Calculated properties

Se(P) (site 2 of 2) in In3PSb2 (P3m1) (site fraction 1/6) was studied in vdW-DF3-opt2, where its substitution energy equals -0.39 eV.
MgNi2O4 (I41/amd) was studied in r²SCAN+rVV10, where its maximum spin magnetic moment on a single atom equals 0.868 μB.